Computed values

- tetragonal BiLi7S2 [I41/amd]: r²SCAN+rVV10 cell volume per atom 17.9 Å3/atom
- hexagonal Pt4HgTe3 [P63/mmc]: r²SCAN (remark: with spin-orbit coupling) formation energy with respect to competing phases 83 meV/atom
- tetragonal ordered Mg0.25Cd0.25Zn0.5Se [I-42m]: HSE calculated E_g (direct) 2.43 eV, calculated band gap including spin-orbit coupling 2.30 eV
- cubic Cu8GdLiSb6F48 [Fm-3m]: r²SCAN (remark: the magnetic order is undecided) maximum local magnetic moment 6.86 μB, saturation magnetization 0.14 T, E(lowest non-FM order) − E(FM) 0.0 meV per magnetic atom
- monoclinic IrBaAs2 [C2/m]: r²SCAN E_form -0.84 eV/atom
- monoclinic CdP2H [P21/c]: r²SCAN calculated E_g (direct) 1.32 eV
- Mg2RuH6 [Fm-3m]: r²SCAN+rVV10 magnetization M 0.00 μB/atom
- tetragonal ScIn3P4O16(112) surface [P-4m2]: r²SCAN surface energy 1.47 J/m^2
- tetragonal V2O5(110) surface [P42/m]: r²SCAN+U+rVV10 VBM depth below vacuum 8.62 eV
- monoclinic Cu3Si2AsSe4(100) surface [Cm]: r²SCAN surface energy 0.38 J/m^2
- monoclinic NbAlCl8 [C2/c]: HSE calculated band gap E_g 3.45 eV
- SrSn3O7 [P-1]: HSE calculated E_g (direct) 2.74 eV, calculated band gap including spin-orbit coupling 2.55 eV
- tetragonal ScZnHgCuTe4 [I-4]: r²SCAN density ρ 5.90 g/cc, formation energy with respect to competing phases 94 meV/atom, E_coh 2.93 eV/atom
- monoclinic Al2BeMgSi2N6 [Pc]: r²SCAN E_form -1.42 eV/atom
- orthorhombic IrNaSi2 [Cmcm]: r²SCAN calculated band gap E_g 0.00 eV
- tetragonal AlBe2AgTe4 [I-42m]: r²SCAN+rVV10 bulk modulus B_0 56 GPa
- Ca2ZnGa [Pmc21], (011) surface: RPBE ΔE_ads of undissociated NH3 at the RPBE level -0.64 eV
- Ni8Cd2Zn5Al2 [I4/mmm]: r²SCAN elastic shear modulus 40 GPa, Young's modulus 110 GPa
- MnTi3O6 [I41/amd]: r²SCAN (remark: the magnetic order is undecided) maximum local magnetic moment 3.97 μB, saturation magnetization 0.00 T, magnitude of the spin polarization at the Fermi level 0.00 %, E(lowest non-FM order) − E(FM) -9 meV per magnetic atom
- trigonal GaSiTe [P-3m1]: r²SCAN+D4 magnetization M 0.00 μB/atom
- orthorhombic AlZnSbTe [Pmn21]: r²SCAN cell volume per atom 29.0 Å3/atom
- L12 FePt3 [Pm-3m]: r²SCAN elastic shear modulus 96 GPa, Young's modulus 255 GPa
- orthorhombic LuAsO3 [Pnma]: HSE E_form -2.42 eV/atom
- monoclinic GaP6N11 [Cm]: r²SCAN+rVV10 elastic shear modulus 130 GPa, Young's modulus 316 GPa
- ilmenite NaSbO3 [R-3], interstitial sodium: r²SCAN binding energy of a single interstitial Na atom 0.05 eV, single-Na insertion potential 0.05 V, effective volume of one added sodium atom 20.8 Å³, ΔM_tot of the cell on adding one Na atom 0.00 μB
- orthorhombic OsSeS(010) surface [Pmn21]: r²SCAN surface energy 1.43 J/m^2
- cubic AlBeFeNb [F-43m]: r²SCAN E_form -0.20 eV/atom
- triclinic RhGe16F31 [P1]: r²SCAN+D4 cell volume per atom 16.3 Å3/atom
- tetragonal InRu2Sc2 [P4/mbm]: r²SCAN bulk modulus B_0 126 GPa
- monoclinic Sc8SrAs4Se6 [P2/m]: r²SCAN bulk modulus B_0 66 GPa
- orthorhombic Cu12Sb3AsS16 [Amm2]: r²SCAN+rVV10 cell volume per atom 18.8 Å3/atom
- Sc2Hf3Ir3Cu2Sn2Sb3 [Imm2], (071) surface: r²SCAN (remark: may be polar) surface energy 1.75 J/m^2